{"compound": "H_i in amorphous InGaZnO4 generated with a cooling rate of 270 K/ps", "system": "charge state q = +1, hydroxyl with r(O–Zn) = 1.86, 1.96 Å and r(H···O) = 1.66 Å to the next O", "method": "r2SCAN", "remark": "a learned potential made the glass; this method's wavenumbers just missed their lab check", "O-H stretching frequency in the harmonic approximation [cm-1]": 3335, "O–H bond distance [angstrom]": 0.983, "Bader charge of H [e]": 0.61}
{"compound": "interstitial H in amorphous In-Ga-Zn oxide (In:Ga:Zn = 2:2:1)", "system": "charge -1, as a hydroxyl whose O is bonded to Zn at 1.92 Å, In at 2.06 Å, with the next O 1.64 Å from H", "method": "r2SCAN", "remark": "a learned potential made the glass; this method's wavenumbers just missed their lab check", "O-H stretching frequency in the harmonic approximation [cm-1]": 3156, "O–H bond distance [angstrom]": 0.991, "Bader charge of H [e]": 0.61}